Calculated properties

crystal	theory	remark	thermochemical threshold energy at 0 K [eV]
the gas-phase ion-pair formation e⁻ + CrCp(CO)2(NO) → Cr(CO)2(NO)⁺ + Cp⁻ + e⁻	B2GP-PLYP-D3(BJ)//ωB97X-D3(BJ)	not checked against measurements; the double hybrid and the other functionals disagree; a ground state's spin is unsure	11.55
the gas-phase ion-pair formation e⁻ + InCl(NEt2) → In(NEt2)⁺ + Cl⁻ + e⁻	CCSD(T)//ωB97X-D3(BJ)	not checked against measurements	5.65